vdW-DF-cx predicts that Sb(SeO3)F3 [R-3m, rhombohedral] has a barrier to sliding of 0.60 meV/Å² and a barrier to sliding, at the harder gap if there are two of 0.91 meV/Å².
DFT-HSE06 predicts that Zn12TiS13 [I-4, tetragonal] has a calculated band gap of 1.7 eV.
DFT-r2SCAN gives Zn2ScTi2NbO10(102) surface [Pbcm, orthorhombic] an ionization energy of 6.9 eV.
r2SCAN+rVV10 predicts that CsNb3Ge5 [P6/mmm, hexagonal] has a density of 6.76 g/cm³, an energy above competing phases of 233 meV/atom, a cohesive energy of 4.77 eV/atom and a states at Fermi level of 0.34 per eV per atom.